formula, space group, case, functional, result
BN, No. 216, "N primary knock-on atom (PKA), E_recoil = 32.6 eV, single run, T = 0 K, N = 184 atoms, CN = 4 (B), PKA direction [0.75 0.4 1], 54° off the PKA→B bond vector, impact parameter b = 0.9 Å to N 2.4 Å ahead", r2SCAN molecular dynamics, distance of the struck atom from its site (at 27.35 fs) 2.73 Å; distance of the struck atom from its site (at 38.51 fs) 2.71 Å; distance of the struck atom from its site (at 58.91 fs) 2.09 Å; distance of the struck atom from its site (at 86.69 fs) 1.92 Å; distance of the struck atom from its site (at 130.15 fs) 2.34 Å
Si3N4, -, "Si primary knock-on atom (PKA), β-Si3N4 structure, 4-fold coordinated by N, 182-atom supercell at 0 K, PKA direction [-0.54 0.06 0.49 -1], 34° from the nearest bond direction, impact parameter 0.3 Å with the Si atom 3.0 Å ahead, single trajectory at a PKA energy of 97.2 eV", r2SCAN molecular dynamics, distance of the struck atom from its site (at 3.5 fs) 0.87 Å; distance of the struck atom from its site (at 4.89 fs) 1.18 Å; distance of the struck atom from its site (at 7.42 fs) 1.70 Å; distance of the struck atom from its site (at 10.86 fs) 2.24 Å; distance of the struck atom from its site (at 16.36 fs) 2.67 Å; distance of the struck atom from its site (at 24.74 fs) 3.14 Å